Calculations on a surface Ta atom (bonded to 5 N, and to Cl and Zr of the adsorbate; 0.5 Å below the adsorbate-free surface's top heavy atom; one of 2 alike) beside intact adsorbed ZrCl4 on clean cubic TaN(100) in a distorted geometry (adsorption density 0.65 nm⁻²) with PBEsol ΔSCF on r2SCAN+rVV10 geometries (remark: its lab check passed, but had no case like this; the thin slab distorts; the surface is metastable, as it has a lower form; the slab is probably too thin, so it may be 0.4 eV off; its calibration, in a metal, may not carry over) yield a core-level Ta 4f7/2 binding energy (from the Fermi level, calibrated to one measured line) of 23.69 eV.

Calculations on a surface Ta atom (bonded to 10 Ta, and to Ru of the adsorbate; 0.1 Å above the adsorbate-free surface's top heavy atom; one of 2 alike) beside the adsorbed product of the step RuCp2 → Ru(C5H5)* + C5H5* on clean Ta(110) (adsorption density 0.81 nm⁻²) with PBEsol ΔSCF on r2SCAN+rVV10 geometries (remark: its lab check passed, but had no case like this; the product may have lower forms) yield a core-level Ta 4f7/2 binding energy (from the Fermi level, calibrated to one measured line) of 22.15 eV and a core-level Ta 4f7/2 binding-energy shift (relative to the substrate's own line) of 0.58 eV.

With r2SCAN ΔSCF on r2SCAN+rVV10 geometries, we obtain for a surface Ta atom (bonded to 5 O, and to Cl of the adsorbate; 1.9 Å below the adsorbate-free surface's top heavy atom) beside reacted HCl (split into Cl (on Ta) and H (on O)) on amorphous Ta2O5 with 4.7 OH groups/nm² (adsorption density 0.79 nm⁻²) (remark: its lab check passed, but had no case like this; one small patch, and a learned potential made the glass; the surface is metastable, as it has a lower form; its calibration, in a metal, may not carry over; other products may be lower; less sure for a transition metal in a compound) a core-level Ta 4f7/2 binding energy (from the vacuum level of the adsorbate-free surface, calibrated to one measured line) of 31.12 eV.

Calculations on a Ta atom (in Cl4Ta; bonded to 4 Cl, and to 2 O of the surface) of the adsorbed product of the step O-H* + TaCl5 → O-TaCl4* + HCl on hydroxylated (-111) surface of monoclinic ZrO2 with 4.5 bridging OH groups per nm² (adsorption density 0.75 nm⁻²) with r2SCAN ΔSCF on r2SCAN+rVV10 geometries (remark: its lab check passed, but had no case like this; its calibration, in a metal, may not carry over; the product may have lower forms; less sure for a transition metal in a compound) yield a core-level Ta 4f7/2 binding energy (from the vacuum level of the adsorbate-free surface, calibrated to one measured line) of 31.00 eV.

Calculations on a Ta atom (bonded to 5 N, and to O of the surface) of intact adsorbed Ta(NMe2)5 on amorphous Al2O3 with 7.2 OH groups/nm² (adsorption density 0.45 nm⁻²) with PBEsol ΔSCF on r2SCAN+rVV10 geometries (remark: its lab check passed, but had no case like this; one small patch, and a learned potential made the glass; the surface is metastable, as it has a lower form; partly dissociated, with a bond stretched by over 18%; its calibration, in a metal, may not carry over; at best metastable, as a reacted form is lower; a bond of the surface opens; less sure for a transition metal in a compound) yield a core-level Ta 4f7/2 binding energy (from the vacuum level of the adsorbate-free surface, calibrated to one measured line) of 28.89 eV.

Calculations on a Ta atom (in Cl4Ta; bonded to 4 Cl, and to 2 O of the surface) of reacted TaCl5 (split into Cl4Ta (on Ga and O) and Cl (on Ga)) on pristine (010) facet of β-phase Ga2O3 (adsorption density 0.73 nm⁻²) with PBEsol ΔSCF on r2SCAN+rVV10 geometries (remark: its lab check passed, but had no case like this; the surface is metastable, as it has a lower form; its calibration, in a metal, may not carry over; other products may be lower; less sure, as electrons probably drifted into a level that the hole pulls down; less sure for a transition metal in a compound) yield a core-level Ta 4f7/2 binding energy (from the vacuum level of the adsorbate-free surface, calibrated to one measured line) of 31.84 eV.